Compound  Space group  Case  Method  Result
trigonal AlS (aluminum sulfide)  P-3m1  -  rev-vdW-DF2  elastic constant C33 35.50 GPa; elastic constant C44 8.99 GPa; Poisson's ratio (Hill average) 0.256
cubic V4Fe7RhSi4 (vanadium iron rhodium silicide)  P-43m  -  MS-PBEl  net magnetic moment 0.29 μB per atom
Ti4MoSi3  Cmmm  at 2 GPa  rMS-RPBEl  density of states within about 0.2 eV of the Fermi level 0.833 states/eV per atom
tetragonal MnGaGe (manganese gallium germanide)  P4/nmm  (001)-plane biaxial strain: +3.6%  WC  volume 15.3 Å³ per atom